thallium antimony telluride (10-14) [R-3m]/gallium phosphide (110) [F-43m] interface by r2SCAN+rVV10 => ideal work of separation 0.563 J m-2, minimum interfacial distance 2.46 Å, interface dipole Δ -0.751 eV
strontium fluoride (111) [Fm-3m]/indium monoselenide (0001) [R3m] interface, coincidence cell 2 by r2SCAN+rVV10 with HSE06 band edges => valence band step from the substrate to the film -3.80 eV, conduction band step from the substrate to the film 4.15 eV
junction between Cd₀.₇₅Zn₀.₂₅Se and Zn₀.₂₅Mg₀.₇₅S₀.₂₅Se₀.₇₅ on InP(001) by HSE06 + spin-orbit coupling => conduction band step from the first layer to the second layer 0.962 eV, valence band step from the second layer to the first layer 0.720 eV, computed bandgap of the first layer 1.51 eV, computed bandgap of the second layer 3.19 eV
lead sulfide (110) [Fm-3m]/yttrium oxide (110) [Ia-3] interface by r2SCAN+rVV10 with HSE06 band edges => valence band step from the substrate to the film 2.30 eV, conduction band step from the substrate to the film -2.93 eV
junction between magnesium sulfide and MgTe₀.₁₂₅S₀.₈₇₅ on GaAs(110) by HSE06 + spin-orbit coupling => conduction band step from the first layer to the second layer -0.0486 eV, computed bandgap of the first layer 4.53 eV, computed bandgap of the second layer 3.44 eV
magnesium oxide (100) [Fm-3m]/molybdenum trioxide (100) [Pnma] interface by r2SCAN+rVV10 => ideal work of separation 0.306 J m-2, minimum interfacial distance 2.33 Å, interface dipole Δ -1.32 eV
junction between Hg₀.₃₇₅Zn₀.₆₂₅S₀.₂₅Te₀.₇₅ and magnesium sulfide on ZnSe₀.₅₅Te₀.₄₅(110) by HSE06 + spin-orbit coupling => conduction band step from the first layer to the second layer 0.732 eV, valence band step from the second layer to the first layer 2.33 eV, computed bandgap of the first layer 0.994 eV, computed bandgap of the second layer 4.05 eV
iridium oxide (101) [P4₂/mnm]/beryllium oxide (10-10) [P6₃mc] Schottky contact by r2SCAN+rVV10 with HSE06 band edges (remark: this method failed a lab check: a barrier's change between two metals on one substrate) => n-type Schottky barrier 6.57 eV, p-type Schottky barrier 3.02 eV
calcium sulfide (100) [Fm-3m]/cadmium sulfide (10-10) [P6₃mc] interface by r2SCAN+rVV10 => ideal work of separation 0.532 J m-2, minimum interfacial distance 2.67 Å, interface dipole Δ -1.67 eV
Fm-3m PbS(100) on Pm-3m ScF3(100) by r2SCAN+rVV10 => ideal work of separation 0.443 J m-2, minimum interfacial distance 2.44 Å, interface dipole Δ -2.12 eV
P-3m1 Sc2C(0001) on P63/mmc Be(0001), fit 2 by r2SCAN+rVV10 => ideal work of separation 3.53 J m-2, minimum interfacial distance 2.60 Å, work function difference (film minus the substrate) -1.11 eV
osmium on top of silicon (001) by r2SCAN with HSE06 band edges => n-type Schottky barrier 0.581 eV, p-type Schottky barrier 0.538 eV; vs experiment: Os on Si: Schottky barrier for electrons 0.7 eV (300 K, n-type; average where reported values spread)
IrRuEr₂ in Fm-3m by r²SCAN => atomic volume 19 Å³ per atom
ruthenium dioxide (110) contact to WSSe monolayer (S side down) by r2SCAN+rVV10 => unrelaxed interfacial cleavage energy 0.401 J m-2, monolayer–substrate separation 2.37 Å, contact work function 5.46 eV, ΔE_vac on adding the sheet -0.750 eV
lead telluride (100) [Fm-3m]/Rb₂CaH₄ (001) [I4/mmm] interface by r2SCAN+rVV10 => ideal work of separation 0.392 J m-2, minimum interfacial distance 2.96 Å, interface dipole Δ 1.88 eV
Fm-3m Ar(111) on C2/m Zn2V2O7(110), fit 3 by r2SCAN+rVV10 => ideal work of separation 0.138 J m-2, minimum interfacial distance 3.29 Å, interface dipole Δ -0.117 eV
R-3m AgScO2(0001) on C2/m Ga2O3(100) by r2SCAN+rVV10 with HSE06 band edges => valence band step from the substrate to the film 3.22 eV, conduction band step from the substrate to the film 2.57 eV
strontium fluoride (110) [Fm-3m]/silver aluminum sulfide (101) [I-42d] interface by r2SCAN+rVV10 with HSE06 band edges => valence band step from the substrate to the film -3.38 eV, conduction band step from the substrate to the film 2.50 eV
Fm-3m Al(110) on Pnma YFeO3(001) by r2SCAN+rVV10 (remark: this method failed a lab check: work of separation) => ideal work of separation 2.01 J m-2
CuV₅B₆ in Pmmn by r²SCAN => W_ad on MgO(001) (r2SCAN) 1.14 J m-2, interfacial energy γ with the (001) surface of MgO calculated using the r2SCAN functional 2.35 J m-2, wetting ratio on MgO(001) (r2SCAN) 0.24
Tl₂Sc₆O in Fm-3m, (100) surface plane by r²SCAN => E_surf 1.2 J m-2
strontium orthovanadate (01-12) [R-3m]/calcium cyanamide (01-12) [R-3m] interface by r2SCAN+rVV10 with HSE06 band edges => valence band step from the substrate to the film -1.87 eV, conduction band step from the substrate to the film -1.49 eV
cadmium chloride (0001) [R-3m]/manganese(II) fluoride (100) [P4₂/mnm] interface by r2SCAN+rVV10 => ideal work of separation 0.216 J m-2, minimum interfacial distance 2.95 Å, interface dipole Δ -0.277 eV
Ru₂Si on top of AlGaSb₂ (110) by r2SCAN with HSE06 band edges (remark: this method failed a lab check: a barrier's change between two contacts on one III–V crystal; this method failed a lab check: a barrier's change between two nitrides or other such compounds on Si or Ge) => n-type Schottky barrier 0.419 eV, p-type Schottky barrier 0.429 eV